Within HSE06 on r2SCAN+rVV10 geometries, Be-doped rock-salt MgO (1 Be replacing Mg in 16 formula units) ((111) film clamped to the lattice of TiN, space group Cm) (remark: not checked against measurements) is found to have a computed band gap of 6.25 eV.

a 5-atom Re cluster on W(110) (lowest heaped or upright form) was studied in r2SCAN+rVV10 (remark: the program warned about an electronic state), where its shortest Re-Re distance within the cluster equals 2.46 Å, its shortest distance to a surface W atom equals 2.53 Å, its net Bader charge on the cluster equals -1.00 e, its net Hirshfeld spin moment on the cluster equals 0.0 μB and its adhesion energy against the free cluster frozen in this shape (positive if bound) equals 18.56 eV.

Within r2SCAN, a hydrogen interstitial (H_{i}) in B-Ta2O5 is found to have a distance from the H atom to its nearest neighbour, O (charge 0) of 0.98 Å and a distance from the H atom to its nearest neighbour, Ta (charge -1) of 1.82 Å.

Within PBE0-D3(BJ)//ωB97X-D3(BJ), dissociative electron attachment to gas-phase Al(O2CH)2 forming O2CH⁻ and Al(O2CH) (remark: not checked against measurements) is found to have a thermochemical threshold energy at 0 K of 0.50 eV.

Within collision-limit rate theory on PBE0-D3(BJ)//ωB97X-D3(BJ), the vapor-phase ligand metathesis of Ni(CH2CHCH2)2 with Al(CH3)3 giving Ni(CH2CHCH2)(CH3) and Al(CH2CHCH2)(CH3)2 (remark: not checked against measurements; no saddle was found, and the real rate may be far lower; one step's saddle wasn't found in DFT) is found to have a log10 of an upper bound on the rate constant in cm³ molecule⁻¹ s⁻¹ (100 °C, high-pressure limit) of -27.0, a log10 of an upper bound on the rate constant in cm³ molecule⁻¹ s⁻¹ (200 °C, high-pressure limit) of -22.8, a log10 of an upper bound on the rate constant in cm³ molecule⁻¹ s⁻¹ (300 °C, high-pressure limit) of -20.1 and a log10 of an upper bound on the rate constant in cm³ molecule⁻¹ s⁻¹ (400 °C, high-pressure limit) of -18.1.

interstitial H near the interface of Hf0.5Zr0.5O2/SiO2 on Si(001) (1.0 Å into the Si from interface 1, the upper (001) face of Si against SiO2, bonded to 2 Si at charge +1, bonded to 1 Si at charge -1) was studied in TASK (remark: one site in one model; a metastable level in HSE06; a lower state of another sort isn't counted; the same calculation in HSE06 missed its lab check), where its transition level above valence band of Si (+1/0) equals 0.94 eV.

one Cr atom on free-standing monolayer 1H-TaS2 with two S vacancies, one in each face and as close as they can be (where it lands) was studied in rev-vdW-DF2 (remark: the same calculation in r2SCAN+rVV10 missed its lab check), where its distance from the sheet's mid-plane equals 2.07 Å.

An In atom (with a share of the trapped electrons; neighbours O at 2.16, 2.16, 2.21, 2.29 and 2.29 Å; nearest metal In at 2.96 Å; 1.89 Å from the defect) at an O vacancy (charge 0; the missing O was bonded to 2 In and 1 Ga; nearest metals In at 1.7 Å, In at 1.9 Å, Ga at 2.3 Å, In at 3.3 Å and In at 3.7 Å) in amorphous In-Ga-Zn oxide (In:Ga:Zn = 3:1:2) was studied in HSE06 ΔSCF on r2SCAN geometries (remark: not checked against measurements; a learned potential made the glass; it may ionize in a larger cell), where its core-level In 3d binding-energy shift (relative to its element's mean in the defect-free film) equals -0.86 eV.

Within LAK + Boltzmann transport with a constant relaxation time, tetragonal HfH2 (r2SCAN structure) (remark: the same calculation in r2SCAN missed its lab check on Hall coefficients for a constant mean free path) is found to have an ordinary weak-field Hall coefficient at 295 K (negative if electron-like) (field along a) of -5.93 ×10⁻¹⁰ m³/C, an ordinary weak-field Hall coefficient at 295 K (negative if electron-like) (field along c) of -10.8 ×10⁻¹⁰ m³/C and an ordinary weak-field Hall coefficient at 295 K (negative if electron-like) (averaged over directions) of -7.55 ×10⁻¹⁰ m³/C.

Within HSE06 on r2SCAN geometries, Ga-doped 4H-SiC (P6₃mc, 1.56% of C sites substituted, 7.6×10²⁰ cm⁻³) (periodic array of neutral dopants, site beside 4 Si (hexagonal), at the undoped r2SCAN lattice, site symmetry 3m, no spin-orbit coupling) (remark: not checked against measurements; another form is close in energy, and other methods may prefer it) is found to have a shift on doping of the lowest level into which the valence band edge splits (majority spin) of -0.136 eV, a spectral weight of the lowest level into which the valence band edge splits (majority spin) of 79 %, a shift on doping of the second-lowest level into which the valence band edge splits (majority spin) of 0.964 eV and a spectral weight of the second-lowest level into which the valence band edge splits (majority spin) of 17 %.

the Rh surface vacancy at the fcc Rh (110) surface (in a larger cell of 160 sites, ideal cut) was studied in RPBE (remark: not checked against measurements), where its formation energy (against the bulk) equals 0.48 eV.

The etch step (*N)2(*NH)Si(OH) + HF(g) + H2O(g) → (*N)2(*NH)SiF + H2O(g) + H2O(g) (HF replacing OH, with H2O as the proton's relay) on β-Si3N4(0001) (NH2: 6.0 nm⁻², NH: 6.0 nm⁻²) (1.50 nm² cell) was studied in HSE06-D3(BJ)//r2SCAN+rVV10 (remark: r2SCAN+rVV10 missed its lab check on barriers; a higher saddle may lie on the way), where its activation barrier (from the adsorbed state) equals 1.81 eV, its transition-state energy (relative to the separated reactants) equals 0.54 eV and its reverse barrier (from the adsorbed products) equals 1.71 eV.